At the r²SCAN+rVV10 level, a (110)-oriented half-Heusler CoHfSb surface shows a semilocal IP of 4.52 eV and an electron affinity at the semilocal level of 3.22 eV.